Ir–hfac bond cleavage on Ir(100) (Ir(hfac)(CO)* → Ir(CO)* + hfac*), hfac: hexafluoroacetylacetonate by rev-vdW-DF2 (remark: this method puts whole depositions too far uphill; a bond is so stretched that an adsorbate may be little more than its pieces) => ΔE of reaction with adsorbates at infinite separation -0.08 eV
the reaction Al(CH3)* → Al* + CH3* on Rh(100) by rev-vdW-DF2 (remark: this method puts whole depositions too far uphill) => ΔE of reaction with adsorbates at infinite separation 0.23 eV